Calculated properties

- amorphous 85.1SnO2–6.4In2O3–8.5WO3 (mol%): r²SCAN+rVV10 (remark: a learned potential made the glass) optical relative permittivity ε_opt 4.30, relative permittivity ε_r (static) 15.9
- a-Sb42As19Se39: r²SCAN+rVV10 (remark: a learned potential made the glass) harmonic lattice specific heat C_V at 500 K 0.256 J/g·K, harmonic lattice specific heat C_V at 600 K 0.257 J/g·K
- a-Sb22Ge20Se58: r²SCAN+rVV10 (remark: a learned potential made the glass; its conductivities tend to be high) Cahill minimum lattice thermal conductivity at room temperature 0.27 W m⁻¹ K⁻¹, κ_min (Cahill-Pohl, high-T limit) 0.28 W m⁻¹ K⁻¹, longitudinal acoustic (LA) sound velocity v_LA 2.32 km/s, S-wave velocity 1.24 km/s
- a-C70H30 (mass density 2.675 g cm⁻³): r²SCAN+rVV10 (remark: a learned potential made the glass; the glass is under strong stress; this method failed its lab check; its conductivities tend to be low) κ_AF at 100 K 0.460 W m⁻¹ K⁻¹, κ_AF at 150 K 0.870 W m⁻¹ K⁻¹, κ_AF at 200 K 1.29 W m⁻¹ K⁻¹, κ_AF at 250 K 1.68 W m⁻¹ K⁻¹, κ_AF at 400 K 2.57 W m⁻¹ K⁻¹, κ_AF at 500 K 2.95 W m⁻¹ K⁻¹